- NbC (niobium monocarbide) [Fm-3m, No. 225], Cl trapped at a vacancy of C, Cl next to 6 Nb and 12 C: r²SCAN vibrational energy ħω of Cl in the fixed host (lowest of three modes) 38 meV, vibrational energy ħω of Cl in the fixed host (middle of three modes) 38 meV, vibrational energy ħω of Cl in the fixed host (highest of three modes) 38 meV
- MoN (molybdenum mononitride) [Pnma, No. 62], Cl trapped at a vacancy of Mo, Cl next to 5 Mo and 6 N, host N displaced off the lattice sites: r²SCAN vibrational energy ħω of Cl in the fixed host (lowest of three modes) 27 meV, vibrational energy ħω of Cl in the fixed host (middle of three modes) 46 meV, vibrational energy ħω of Cl in the fixed host (highest of three modes) 51 meV